DFT results

r2SCAN+rVV10 predicts that a freestanding Hf$_{0.5}$Zr$_{0.5}$O$_2$ membrane with (110) faces and 8 cation layers, derived from the monoclinic P21/c polymorph (Hf and Zr in alternate planes, at -3% biaxial strain, bare) (remark: not checked against measurements) has an in-plane stress along the 5.11 Å cell edge in the bulk crystal at the same strain (tensile positive) of -7.63 GPa, a transverse in-plane stress in an equally strained bulk crystal (⊥ to the cell's 5.11 Å side, tension taken as positive) of -14.39 GPa, a bulk shear stress magnitude τ at the same strain (in-plane, along the 5.11 Å cell edge) of 0.83 GPa, a surface stress along the 5.11 Å cell edge (tensile positive) of -3.97 N/m, a tension-positive surface stress at right angles to the cell's 5.11 Å side of 0.56 N/m and a magnitude of the shear component of the surface stress along the 5.11 Å axis of 0.69 N/m.